DFT results

According to LDA on r²SCAN+rVV10 geometries, a free-standing (011) slab of monoclinic (P21/c) ZrO2 with 8 cation layers (surface loading of 1 H2O for every 38 Å² of each face) (remark: the same calculation in r2SCAN+rVV10 missed its lab check) has a surface energy per unit area (mean of both faces, relative to the crystal and free H2O at 0 K) of 0.73 J/m^2 and a ΔE per adsorbed H2O with respect to the clean film (negative when adsorption is favored) of -2.279 eV.
According to one-shot HSE06 on r²SCAN+rVV10 orbitals and geometries, a freestanding (101)-oriented HfO2 thin film 12 cation layers thick, cut from the ferroelectric orthorhombic Pca2_1 phase (c as polar axis, F⁻ bound to the positive polar surface and F on O sites of the negative one, areal density 1 per 36 Å² each) (remark: not checked against measurements) has a surface energy per unit area (mean of both faces, relative to the crystal and free HF and H2O at 0 K) of 1.03 J/m^2, a formation energy relative to bulk monoclinic P21/c and gas-phase HF and H2O at 0 K of 266.9 meV per cation, an energy of the uncleaved crystal above the bulk monoclinic phase (space group P21/c) of 71.9 meV per cation, an energy of reaction of HF with the clean slab to give surface charges and H2O, per charge pair (negative if downhill) of -4.645 eV and a Δ(E_vac − E_VBM) relative to the bare film (bulk VBM, mean of the two faces) of 0.54 eV.
According to one-shot HSE06 on r²SCAN+rVV10 orbitals and geometries, a free-standing (101) film of 6 cation layers cut from polar orthorhombic (Pca21) Hf0.5Zr0.5O2 (polar axis c, Hf and Zr in alternate planes, 1×2 cell, with 1 × (O²⁻ added on the positive face and O²⁻ taken off on the negative face) per 74 Å² cell) (remark: not checked against measurements) has a surface energy per unit area (mean of both faces) of 1.66 J/m^2, an energy measured from that of the bulk P21/c monoclinic structure of 703.0 meV per cation, an energy of the uncleaved crystal above the bulk monoclinic phase (space group P21/c) of 66.1 meV per cation, a total-energy difference from the pristine slab per charge pair introduced at the surfaces (negative = stabilizing) of -0.396 eV and a Δ(E_vac − E_VBM) relative to the bare film (bulk VBM, mean of the two faces) of -0.19 eV.